DFT results

Q: What does HSE give for MgLiVO4 [No. 63] (pressurized to 10 GPa)?
A: The longest V bond length in the first coordination shell is 1.721 Å and the ΔV/V is -7.776 %.

Task: estimate the HSE result for Cs2VI3F [No. 71] ([010] axis strained uniaxially by +1%).
Answer: longest V bond length in the first coordination shell 2.147 Å and average transverse strain -0.194 %